Rb2AgRhCl6, thin (10-10)-oriented layer, about 12 Å thick (on the ordered crystal's own axes), with Cs for the outermost Rb; mBEEF; ionization potential (IP): 5.17 eV
ordered Zr0.5Ti0.5S2, substitutional Hf impurity at the Zr site (HfZr) in a sheet, 1 in 6; DFT (r2SCAN); calculated largest eigenvalue gap in the neighborhood of the Fermi level: 0.781 eV; calculated energy gap between occupied and unoccupied states: 0.781 eV
orthorhombic Hf2InB2(110) surface in Cmmm, #65, 12.1 Å film; DFT (r2SCAN); average nearest-neighbor distance: 2.269 Å; film thickness (nucleus to nucleus): 11.18 Å; separation of the closest pair of atoms: 1.703 Å
TiPtTe4 in P-3m1, Sb substituting for Te (next to 3 Ti), 1 in 16; DFT (r2SCAN) (remark: doubtful: it includes the strain energy of another functional's geometry); substitutional energy: 0.95 eV